formula	space group	system	method	formation energy [eV per atom]
AgAlGeSe₄	No. 82	-	r²SCAN	-0.56
S₂Sc₃Si	No. 71	-	r²SCAN	-1.70
t-BaF₄Sn	-	-	r²SCAN+rVV10	-3.40
AlKTe₂	No. 140	-	r²SCAN	-0.96
O₆RuSr₄	No. 167	-	r²SCAN	-2.58
O₉V₃Zr	No. 2	-	r²SCAN+U	-2.67
Ta12Al8ON3	R32	no spin	r²SCAN	-0.75
GdInO3	P63/mmc	-	r²SCAN	-2.77